DFT results

| Compound | System | Functional | Remark | net Bader charge of the reacting Cu atom at the TS [e] | net Bader charge of the reacting Hf atom at the TS [e] | net Bader charge of the reacting Cl atom at the TS [e] |
|---|---|---|---|---|---|---|
| bare (111) face of copper | reaction HfCl4 → HfCl3* + Cl* at a full inhibitor layer of (dimethylamino)dimethyl(octyl)silane (bound by SiMe2(nOct)(NMe2) → SiC12H28N* + ½ H2; 1.3 per nm²), 1.48 nm² supercell | r2SCAN+rVV10 | the inhibitors move aside, over an unknown barrier | 0.10 | 2.17 | -0.61 |